Computed values

Task: estimate the rev-vdW-DF2 result for cyclo[C(O)CHCHCHCHCHCHCH](ads) + O(ads) → cyclo[C(O)CCHCHCHCHCHCH](ads) + OH(ads) on Cu(111) (remark: this method missed its lab check).
Answer: activation energy relative to the separately adsorbed reactants 1.12 eV

Q: What does PBE0-D3(BJ) give for the gas-phase reaction V(OtBu)4 + NH3 → V(NH2)(OtBu)3 + tBuOH?
A: The magnitude of the imaginary vibrational frequency at the first-order saddle point is 983 cm-1, the TS N-H bond distance (cleaving bond) is 1.282 Å, the TS V-O bond distance (cleaving bond) is 2.136 Å, the transition-state O-H bond length (bond being formed) is 1.181 Å and the transition-state V-N bond length (bond being formed) is 2.077 Å.

Q: What does rev-vdW-DF2 give for Ru(0001) with adsorbed CH3C(O)O?
A: The closest O(ads)–Ru(surf) contact is 2.09 Å, the longest C-H bond length in the adsorbate is 1.10 Å, the intramolecular C–C bond length of the adsorbed species is 1.50 Å and the intra-adsorbate C–O bond length is 1.27 Å.

Q: What does r²SCAN + Landauer transport give for the Σ29 (520)[001] symmetric tilt grain boundary in bcc Ta (remark: this method missed its lab check)?
A: The specific resistance (resistance × area) is 0.760 fΩ m², the mean reflection coefficient for electrons is 57.1 % and the ballistic Landauer conductance per unit area is 0.7516 ×10¹⁵ S/m².

Task: estimate the PBEsol result for ZrO2 (Pca2₁) doped with Ce at 9.38% of the cation sublattice (zero external stress, single Zr29Ce3O64 SQS cell, concerted ferroelectric switching by O migration across the cation layers via Pbcm) (remark: not checked against measurements).
Answer: ferroelectric switching energy barrier 134.3 meV per formula unit, energy of the switched state referenced to the as-built state, dopants staying on the same sites -0.2 meV per formula unit and spontaneous polarization P_s (half the switched charge along c) 69.9 μC/cm²

Task: estimate the scalar-relativistic Hartree-Fock result for the isolated neutral Rh–Ir diatomic system (lowest electronic state found, unrestricted calculation) (remark: unlike r2SCAN's).
Answer: N↑ − N↓ at 0.7 Å separation 4, N↑ − N↓ at 1.3 Å separation 2 and N↑ − N↓ at 1.4 Å separation 2

Task: estimate the r²SCAN+rVV10 result for gallium and tantalum co-doped Hf0.5Zr0.5O2, monoclinic P21/c polymorph, 3.12% and 3.12% of cation sites respectively (zero stress, one Hf15Zr15GaTaO64 special quasirandom structure (SQS)) (remark: not checked against measurements).
Answer: Hill-averaged bulk modulus 181 GPa and shear modulus G (VRH) 96 GPa

Task: estimate the ωB97M-V//ωB97X-D3(BJ) result for gaseous OsCl3 (name: osmium trichloride).
Answer: weight of Os-centered 5d orbitals in the vertical-ionization hole orbital 80 %, weight of Os-centered 6s orbitals in the vertical-ionization hole orbital 18 % and root-mean-square orbital radius r_rms of the electron removed by vertical ionization 1.2 Å

Task: estimate the harmonic transition-state theory on r²SCAN+rVV10//rev-vdW-DF2 result for MoBr3* → MoBr2* + Br* on the Mo/N-terminated β-Mo2N(001) surface (remark: the same calculation in rev-vdW-DF2 missed its lab check on barriers; no saddle, as the path falls straight to the products; a reactant or product has no intact minimum).
Answer: log10 of the backward rate constant in site⁻¹ s⁻¹ at 300 °C and unit coverages 6.8

Task: estimate the ωB97M-V//ωB97X-D3(BJ) result for the gas-phase abstraction Ir(acac)(CO)2 + Cl → Ir(CH3C(O)CHC(CH2)O)(CO)2 + HCl (acac: acetylacetonate) (remark: this method missed its lab check on transition metals' reaction enthalpies).
Answer: molar reaction enthalpy Δ_rH at T = 298 K -36.2 kJ mol⁻¹, ΔG of reaction at 100 °C and 1 bar -45.4 kJ mol⁻¹, ΔG of reaction at 200 °C and 1 bar -48.3 kJ mol⁻¹, ΔG of reaction at 300 °C and 1 bar -51.3 kJ mol⁻¹ and ΔG of reaction at 400 °C and 1 bar -54.4 kJ mol⁻¹

Task: estimate the r²SCAN result for a Zn atom (bonded to 5 O; to 4 O without the defect; 2.81 Å from the defect) at an O vacancy holding two H (charge +2; as one H on metal and a hydroxyl; the missing O was bonded to 3 In and 1 Zn; nearest metals In at 2.0 Å, In at 2.3 Å, In at 2.4 Å, Zn at 2.4 Å and Zn at 3.0 Å) in a-InGaZnO4 (remark: such values missed their lab check; a learned potential made the glass).
Answer: ⁶⁷Zn quadrupolar coupling constant C_Q 30.3 MHz and quadrupolar asymmetry 0.59

Q: What does r²SCAN-D4/SMD//B3LYP-D4 with no outer waters give for the reaction [Hf(OH)2(H2O)6]²⁺ + H2O2 ⇌ [Hf(HO2)(OH)(H2O)5]²⁺ + 2 H2O in aqueous solution (ligand, in any protonation state: peroxide) (remark: not checked against measurements, and ωB97M-V/SMD's mean absolute error on binding constants is 8.1 log units)?
A: The log K at 25 °C is 4.6.

Q: What does r²SCAN give for Th at the Ir(111)/TiN(111) coincidence interface with N-terminated TiN (solute on the most open Ir site, one per 1.02 nm², 16:13 cell match, 13.9° rotation, TiN strain 0.8% and 0.8%) (remark: not checked against measurements; an idealized interface, with no sites tried inside the TiN; the solute relaxes over 1 Å off that site)?
A: The solute segregation energy, referenced to a substitutional site in bulk Ir (negative values favour segregation) is -3.53 eV.

Q: What does r²SCAN give for a Zn atom (bonded to 4 O; 3.50 Å from the defect) at an O vacancy holding two H (charge 0; as two H on metals; the missing O was bonded to 2 In and 1 Ga; nearest metals Ga at 1.8 Å, In at 2.1 Å, Zn at 3.0 Å, In at 3.2 Å and Zn at 3.4 Å) in non-crystalline In–Ga–Zn oxide with [In]:[Ga]:[Zn] = 5:1:6 (remark: not checked against measurements; a learned potential made the glass; includes a lasting rearrangement of the glass; with the core hole its sign may differ)?
A: The Zn 1s binding energy shift without final-state effects, relative to the Zn average in the defect-free film is 0.12 eV and the initial-state ΔBE(Zn 1s) vs. the same atom without the defect is -0.15 eV.

Task: estimate the r²SCAN result for Cu at the Σ9 (114)[1-10] symmetric tilt grain boundary in bcc Mo (one solute atom per 0.84 nm²) (remark: not checked against measurements).
Answer: surface segregation energy from a substitutional site in bulk Mo, solute at its most stable site on either fracture surface (negative if bound) -1.67 eV

Q: What does r²SCAN give for the bcc W(110) / 3 atomic planes of N-terminated rock-salt TiN(111) / fcc Cu(111) junction (films in order from the bottom, supercell of 10/9/12 surface cells, strained ≤ 2.2% to match, close-packed rows of each film at 0° then 29° to those of the film below) (remark: an idealized interface)?
A: The interlayer spacing between the lower W and the TiN is 1.28 Å, the minimum W–N separation across the lower W/TiN interface is 2.06 Å and the minimum W–Ti separation across the lower W/TiN interface is 2.95 Å.